Simulation summary

compound  space group  system  method  remark  result
AgHg2InSe4  Ama2  -  DFT-HSE06  doubtful: it includes the strain energy of another functional's geometry  energy relative to the I-42m order 9.027 meV/atom
Hf$_5$ZrC$_2$P$_2$  Amm2  -  r2SCAN-L  -  density of states within about 0.2 eV of the Fermi level 0.352 states/eV per atom
Sc2AgZn  Pmma  -  DFT-PBEsol  -  formation energy -0.34 eV/atom
ZnGa$_3$  P4/mmm  under uniaxial strain of +1.5% in the [110] direction  r2SCAN+D3(BJ)  -  density of states within about 0.2 eV of the Fermi level 0.369 states/eV per atom; mean Fermi velocity 12.75 10⁵ m/s
MgRh$_2$CoC  P4/mmm  -  DFT-PBEsol  without LO-TO splitting  highest zone-center phonon frequency 567 cm-1
ZrNbCu$_2$Sn$_4$  Cmm2  atomic ordering with P4mm symmetry  DFT-HSE06  -  theoretical band gap 0.00 eV
Cu$_2$SiTe$_4$  I$\bar{4}$2m  -  DFT-PBEsol  -  density of states within about 0.2 eV of the Fermi level 0.581 states/eV per atom
gamma-manganese(II) selenide  -  -  DFT-HSE06  not the ground state  mean electron effective mass 0.14 m_e
CuGaSiTe$_4$  I$\bar{4}$  with the lattice vectors of CuInSiTe$_4$  DFT-r2SCAN  -  hole mass (harmonic mean over directions) 0.429 m_e; shear modulus (Hill average) 19.09 GPa; Young's modulus (Hill average) 45.48 GPa; elastic constant C11 43.52 GPa; elastic constant C12 8.85 GPa
Mn2Co3Au3  Pmmm  on the lattice of Mn2Pd3Au3  DFT-HSE06  doubtful: the cell isn't fully relaxed  density of states within about 0.2 eV of the Fermi level 0.327 states/eV per atom; spin polarisation near the Fermi level -31.56 %; largest spin moment on one atom 4.358 μB
In$_6$AlAs$_6$Sb  R3m  -  PBEsol+D3(BJ)  doubtful: it includes the strain energy of another functional's geometry  formation energy -0.13 eV/atom
LaBiAl$_2$O$_6$  P4/mmm  -  DFT-PBEsol  -  formation energy -2.80 eV/atom
HfGe2SSe5  Cm  -  DFT (LDA)  doubtful: it includes the strain energy of another functional's geometry  formation energy -0.49 eV/atom
SrNiAl2  Cmcm  -  MACE-MPA-0 (machine-learned potential)  -  lowest optical phonon at the zone centre (negative if imaginary) 79.47 cm⁻¹
MgHg7Te8  I-42m  -  PET-OMAD-S (machine-learned potential)  without LO-TO splitting  highest zone-center phonon frequency 237 cm-1
SnAs$_4$Se$_7$  P$\bar{3}$m1  with the lattice vectors of SnSb$_4$Se$_7$  DFT-HSE06  doubtful  theoretical band gap 0.26 eV